DFT results

With DFT (PBE), we obtain for Ag₃Cu₃Sn₂ (space group R3m, No. 160) (at the lattice parameters of Ni₃Cu₃Sn₂) an electronic density of states near the Fermi level (within about 0.2 eV) of 0.195 states/eV per atom.
With r2SCAN meta-GGA, we obtain for PdPt2 (space group P-3m1) an electronic density of states near the Fermi level (within about 0.2 eV) of 1.682 states/eV per atom and an average Fermi velocity of 3.661 10⁵ m/s.
Calculations on InAl₃ (space group P6̄m2, No. 187) with WC (remark: doubtful) yield an electronic density of states near the Fermi level (within about 0.2 eV) of 0.433 states/eV per atom and an average Fermi velocity of 11.62 10⁵ m/s.
Calculations on MgGa₂P₂ (space group R3̄m, No. 166) (at the lattice parameters of MgGa₂As₂) with DFT-LDA yield an electronic density of states near the Fermi level (within about 0.2 eV) of 0.092 states/eV per atom.
Calculations on NdOCl (space group P4/nmm) (+1% uniaxial strain along [100]) with DFT (PBEsol) yield an electronic density of states near the Fermi level (within about 0.2 eV) of 1.915 states/eV per atom, a spin polarisation in the vicinity of the Fermi level of 100 %, a largest on-site spin moment of 2.857 μ_B, an E_strained − E_unstrained of 0.609 meV/atom and a longitudinal stress in uniaxial tension (+) or compression (−) of 1.166 GPa.
With DFT (PBE), we obtain for LaRh3Ga2 (space group P6/mmm) (remark: doubtful: the k-mesh, or the interpolation on it, may be too coarse) an electronic density of states near the Fermi level (within about 0.2 eV) of 0.595 states/eV per atom.
Calculations on FeCoPd (space group Imm2, No. 44) with DFT (PBEsol) yield an electronic density of states near the Fermi level (within about 0.2 eV) of 1.092 states/eV per atom, an average Fermi velocity of 2.504 10⁵ m/s, a spin polarisation in the vicinity of the Fermi level of -74.47 %, a largest on-site spin moment of 2.754 μ_B, a ħω_p (directional average) of 5.730 eV and a mean ρ0 × λ over crystal directions of 7.997 10⁻¹⁶ Ω m².
With vdW-DF-cx, we obtain for Bi2RuFeO6 (space group R3) an electronic density of states near the Fermi level (within about 0.2 eV) of 0.637 states/eV per atom, a spin polarisation in the vicinity of the Fermi level of -11.41 % and a largest on-site spin moment of 3.701 μ_B.
With DFT (PBE), we obtain for Ni₄GeSi₃ (space group Pm, No. 6) ((001) plane strained biaxially by +1.6%) an electronic density of states near the Fermi level (within about 0.2 eV) of 0.281 states/eV per atom, an E_strained − E_unstrained of 4.899 meV/atom and an avg. in-plane stress (+ = tension) of 3.823 GPa.
With DFT (PBE), we obtain for WNb₃ (space group P4/mmm, No. 123) ((100) plane strained biaxially by -0.8%) an electronic density of states near the Fermi level (within about 0.2 eV) of 1.071 states/eV per atom.
Calculations on SnTiSe₂Te₂ (space group P3m1, No. 156) with r2SCAN+rVV10 yield an electronic density of states near the Fermi level (within about 0.2 eV) of 0.424 states/eV per atom.
With DFT (PBEsol), we obtain for HfNbO4 (space group P-4m2) an electronic density of states near the Fermi level (within about 0.2 eV) of 0.645 states/eV per atom.
With DFT (PBE), we obtain for B2 CoAl (space group Pm3̄m, No. 221) (+1.5% uniaxial strain parallel to [111]) an electronic density of states near the Fermi level (within about 0.2 eV) of 0.423 states/eV per atom, an average Fermi velocity of 3.132 10⁵ m/s, an E_strained − E_unstrained of 2.725 meV/atom and a longitudinal stress in uniaxial tension (+) or compression (−) of 4.712 GPa.
With DFT-LDA, we obtain for Si₂CGe (space group R3m, No. 160) ((0001) plane strained biaxially by +1%) an electronic density of states near the Fermi level (within about 0.2 eV) of 0.196 states/eV per atom.
With r2SCAN meta-GGA, we obtain for Au (space group Fm-3m) (remark: doubtful) an electronic density of states near the Fermi level (within about 0.2 eV) of 0.269 states/eV per atom.
With DFT (PBEsol), we obtain for Si4C (space group Cm) (+0.5% biaxial strain in the (0001) plane) an electronic density of states near the Fermi level (within about 0.2 eV) of 0.136 states/eV per atom, an E_strained − E_unstrained of 0.317 meV/atom and an avg. in-plane stress (+ = tension) of 0.860 GPa.